Crystal; Space group; System; Method; Remark; Result; experimental value
Ba6SnS8; No. 225; -; TM; -; calculated smallest direct gap 1.112 eV; -
PdAu7; No. 225; -; optB86b-vdW; -; density of states within about 0.2 eV of the Fermi level 0.315 states/eV per atom; -
CrNi2Pd; No. 123; -; MACE-MPA-0 (machine-learned potential); -; "elastic constant C44 129.6 GPa; Poisson's ratio (Hill average) 0.261; longitudinal speed of sound in a polycrystal 5.757 km/s; transverse speed of sound in a polycrystal 3.273 km/s; elastic Debye temperature 464.4 K"; -
W2IrRh; No. 123; -; DFT-PBEsol; -; elastic Debye temperature 428.4 K; -
Mg3Y2Hf; No. 123; -; DFT-PBEsol; -; "elastic constant C33 56.47 GPa; elastic constant C44 53.87 GPa; Drude plasma energy (mean over directions) 2.494 eV; Drude plasma energy (in the basal plane) 2.430 eV; Drude plasma energy (along c) 2.618 eV; resistivity times mean free path, ρλ (mean over directions) 20.17 10⁻¹⁶ Ω m²"; -
Y5Mg; No. 187; -; hybrid DFT (HSE06); -; volume 33 Å³/atom; -
CsH2N; No. 11; -; r2SCAN+D4; -; volume 18 Å³/atom; -
NbCo2Ti; No. 225; -; hybrid DFT (HSE06); -; volume 14 Å³/atom; -
GaBP2; No. 8; -; PET-OMAD-S (machine-learned potential); -; bulk modulus 113 GPa; -
RbSbO2; C2/c; -; DFT-PBEsol; -; volume 21 Å³/atom; -
YSc5WO12; No. 1; ε_biax = +2% in the (001) plane, all other strains zero; DFT-PBEsol; -; "lowest optical phonon at the zone centre (negative if imaginary) 113.4 cm⁻¹; mean electronic relative permittivity 5.144; long-wavelength refractive index (mean over directions) 2.268"; -
Sr2Zn2Sb2O; No. 194; -; PET-OMAD-S (machine-learned potential); -; "elastic constant C44 35.03 GPa; Poisson's ratio (Hill average) 0.262; longitudinal speed of sound in a polycrystal 4.055 km/s; transverse speed of sound in a polycrystal 2.304 km/s; elastic Debye temperature 266.1 K"; -
rock-salt BaO; Fm-3m; -; DFT (r2SCAN); -; "longitudinal speed of sound in a polycrystal 4.585 km/s; transverse speed of sound in a polycrystal 2.497 km/s; elastic Debye temperature 299.3 K"; longitudinal speed of sound 4.523 km/s (rock salt, 298 K, adiabatic, Hill average of single-crystal constants, ultrasonic pulse), transverse speed of sound 2.436 km/s (rock salt, single crystal, 298 K, Hill average from single-crystal constants, ultrasonic pulse), Debye temperature 296.4 K (rock salt, 280 K, from elastic constants, Hill average of single-crystal constants)
Mg2LaCu; No. 216; -; MACE-MPA-0 (machine-learned potential); -; "shear modulus (Hill average) 16.08 GPa; Young's modulus (Hill average) 43.08 GPa; elastic constant C11 68.05 GPa; elastic constant C12 33.26 GPa; elastic constant C44 15.25 GPa; Poisson's ratio (Hill average) 0.340"; -
ScAlN2; No. 160; -; PET-OMAD-S (machine-learned potential); -; volume 12 Å³/atom; -
CuBO2; No. 122; -; DFT-PBEsol; -; formation energy -1.6 eV/atom; -
BeSnPAs; No. 9; -; hybrid DFT (HSE06); -; volume 21 Å³/atom; -
Sr2MnO2Cl2; No. 139; -; SevenNet-l3i5 (machine-learned potential); -; bulk modulus 60 GPa; -
MoPd4; No. 87; +1% isotropic strain within the (001) plane; r2SCAN-L; -; volume 15 Å³/atom; -
chalcopyrite ZnGeP2; -; -1.5% isotropic strain within the (001) plane; hybrid DFT (HSE06); -; calculated band gap 1.8 eV; unstrained ZnGeP2 (chalcopyrite, I-42d): band gap 2.1 eV
LaOsSi3; No. 107; -2% isotropic strain within the (001) plane; hybrid DFT (HSE06); -; lowest optical phonon at the zone centre (negative if imaginary) 131.2 cm⁻¹; -
Pt; -; -; DFT (r2SCAN); -; "density of states within about 0.2 eV of the Fermi level 1.753 states/eV per atom; mean Fermi velocity 4.301 10⁵ m/s; Drude plasma energy (mean over directions) 8.894 eV; resistivity times mean free path, ρλ (mean over directions) 3.579 10⁻¹⁶ Ω m²"; plasma energy 5.15 eV (fcc, optical)
TaNbW2Mo8; No. 2; +1.2% isotropic strain within the (100) plane; DFT-PBEsol; -; "density of states within about 0.4 eV of the Fermi level 0.515 states/eV per atom; mean in-plane stress, positive in tension 5.141 GPa"; -
Cs3TeO4Cl; No. 215; -; MACE-MPA-0 (machine-learned potential); -; "shear modulus (Hill average) 6.45 GPa; Young's modulus (Hill average) 16.50 GPa; elastic constant C11 25.74 GPa; elastic constant C12 5.78 GPa; elastic constant C44 4.78 GPa; Poisson's ratio (Hill average) 0.279"; -
NaLaIn2Cl6; R3; -; PET-MAD-S 1.6 (machine-learned potential); -; formation energy -1.9 eV/atom; -
Sr2NH; No. 164; fixed Ba2NH cell; hybrid DFT (HSE06); -; calculated smallest direct gap 2.660 eV; -
ZrPt2; No. 139; -; r2SCAN+D3(BJ)+SOC; -; formation energy -1.0 eV/atom; -
Ba2P; No. 139; -; DFT (r2SCAN); doubtful; density of states within about 0.4 eV of the Fermi level 0.464 states/eV per atom; -
MgTi5; No. 187; -; HSE03; -; density of states within about 0.2 eV of the Fermi level 0.614 states/eV per atom; -
NaFe2IO6; No. 146; -; MVS; -; largest spin moment on one atom 4.007 μB; -
YAgTe2; No. 113; -; rev-vdW-DF2; doubtful: it includes the strain energy of another functional's geometry; formation energy -0.9 eV/atom; -
CaMg2CdO4; No. 65; ε_biax = +3% in the (001) plane, all other strains zero; hybrid DFT (HSE06); -; calculated smallest direct gap 4.037 eV; -